At the MGGAC level, tetragonal SnZn3Te4 (space group I-42m) shows a calculated direct band gap of 1.383 eV.